Crystal; Space group; System; Functional; Remark; Result
In2Al5GaTe4S4; Cm; +3.6% biaxial strain in the (100) plane; r²SCAN+D3(BJ); -; "energy relative to the unstrained structure 19.68 meV/atom; average in-plane stress (tensile positive) 3.037 GPa"
KClF6; R-3m; biaxially strained by +1.6% in the (11-20) plane, cell otherwise fixed; PET-MAD-S 1.6 (machine-learned potential); -; "energy relative to the unstrained structure 1.100 meV/atom; average in-plane stress (tensile positive) 0.708 GPa"
Cs2InCl5; P4/mmm; -1% uniaxial strain along [100]; r2SCAN; -; "energy relative to the unstrained structure 0.230 meV/atom; longitudinal stress in uniaxial tension (+) or compression (−) -0.207 GPa"
Cd7STe6; R3m; -0.5% biaxial strain in the (0001) plane; Stillinger-Weber (force field); -; "energy relative to the unstrained structure 0.463 meV/atom; average in-plane stress (tensile positive) -0.409 GPa"
YScO3; Pnma; +0.5% uniaxial strain along [100]; SevenNet-0+D3(BJ) (machine-learned potential); -; "energy relative to the unstrained structure 0.220 meV/atom; longitudinal stress in uniaxial tension (+) or compression (−) 1.147 GPa"
β-As2Te3; R-3m; +1.5% biaxial strain in the (0001) plane; vdW-DF-C09; -; "energy relative to the unstrained structure 3.541 meV/atom; average in-plane stress (tensile positive) 1.232 GPa"
Zn5MgO6; C222; (010) in-plane biaxial strain of -1.6%; rigid-ion Morse (force field); -; "energy relative to the unstrained structure 1.546 meV/atom; average in-plane stress (tensile positive) -1.384 GPa"
Zn5Hg3S5Se3; P3m1; (0001) in-plane biaxial strain of +1%; r2SCAN; -; "energy relative to the unstrained structure 1.457 meV/atom; average in-plane stress (tensile positive) 1.065 GPa"
Ga6AsP5; C222; +0.8% uniaxial deformation along [010]; GFN1-xTB (tight binding); -; "energy relative to the unstrained structure 0.320 meV/atom; longitudinal stress in uniaxial tension (+) or compression (−) 0.577 GPa"
B2 AlFe; -; (111) in-plane biaxial strain of +0.8%; EAM (force field); -; "energy relative to the unstrained structure 0.956 meV/atom; average in-plane stress (tensile positive) 1.393 GPa"
In2Au2Sb; P-3m1; (0001) in-plane biaxial strain of +2%; SevenNet-0 (machine-learned potential); -; "energy relative to the unstrained structure 2.424 meV/atom; average in-plane stress (tensile positive) 0.729 GPa"
Rb2TeSeS4; P1; -2.4% uniaxial deformation along [001]; r2SCAN; -; "energy relative to the unstrained structure 0.881 meV/atom; longitudinal stress in uniaxial tension (+) or compression (−) -0.381 GPa"
BaSe2Mo2O11; Cmc21; +0.75% biaxial strain in the (010) plane; optB88-vdW; -; "energy relative to the unstrained structure 0.366 meV/atom; average in-plane stress (tensile positive) 0.768 GPa"
NbMo3Se6Te2; P3m1; -1.6% biaxial strain in the (0001) plane; r²SCAN+D3(BJ); -; "energy relative to the unstrained structure 7.478 meV/atom; average in-plane stress (tensile positive) -3.358 GPa"
B6PBi3Sb2; P3m1; +0.8% uniaxial deformation along [1-100]; r2SCAN; -; "energy relative to the unstrained structure 0.598 meV/atom; longitudinal stress in uniaxial tension (+) or compression (−) 1.442 GPa"
Ni2Sc2Ge3; Cmcm; (001) in-plane biaxial strain of -0.5%; PET-OMat-S (machine-learned potential); -; "energy relative to the unstrained structure 0.508 meV/atom; average in-plane stress (tensile positive) -1.024 GPa"
Fe3Mn13; Amm2; (100) in-plane biaxial strain of +1.2%; SevenNet-0 (machine-learned potential); -; "energy relative to the unstrained structure 1.215 meV/atom; average in-plane stress (tensile positive) 1.498 GPa"
Hf5Cd4Al; P4/mmm; +1.5% biaxial strain in the (001) plane; PET-MAD-S 1.6 (machine-learned potential); -; "energy relative to the unstrained structure 4.676 meV/atom; average in-plane stress (tensile positive) 2.385 GPa"
W3Ti2Si2C7; R3m; +1% uniaxial strain along [0001]; PET-OMat-S (machine-learned potential); -; "energy relative to the unstrained structure 0.906 meV/atom; longitudinal stress in uniaxial tension (+) or compression (−) 2.521 GPa"
Bi4SrBaO12; C2/m; biaxially strained by +1.6% in the (001) plane, cell otherwise fixed; PET-OMat-S (machine-learned potential); -; "energy relative to the unstrained structure 4.105 meV/atom; average in-plane stress (tensile positive) 2.276 GPa"
Mo2ZnMgN4; P-3m1; uniaxial ε_[0001] = -3.6%, ε⊥ = 0; PET-OMat-S (machine-learned potential); -; "energy relative to the unstrained structure 24.60 meV/atom; longitudinal stress in uniaxial tension (+) or compression (−) -22.72 GPa"
Hf5ZrC2P2; Amm2; +3% biaxial strain in the (100) plane, other dimensions held; PET-OMat-S (machine-learned potential); -; "energy relative to the unstrained structure 31.71 meV/atom; average in-plane stress (tensile positive) 9.833 GPa"
HfSnSe4; P-3m1; +1% biaxial strain in the (0001) plane; optB88-vdW; -; "energy relative to the unstrained structure 2.035 meV/atom; average in-plane stress (tensile positive) 1.211 GPa"
AgRuF6; R-3; +2.4% uniaxial deformation along [0001]; HSE06; doubtful: the cell may not be fully relaxed; energy relative to the unstrained structure 0.254 meV/atom